Simulation summary

Within B3LYP-D4/C-PCM with 12 explicit outer waters, VO2(O2)(OH)²⁻ (aq) (roughly trigonal bipyramidal, singlet, ligand bound by 2 O; ligand, in any protonation state: peroxide) is found to have an average distance between V and the ligand's coordinating O of 1.899 Å, a ⟨r(V–O_oxo)⟩ of 1.654 Å, a V–O(H) bond length (avg.) of 1.892 Å, a number of H-bonds donated to outer-shell waters of 1 and a number of HOH···solute hydrogen bonds from the outer waters of 8.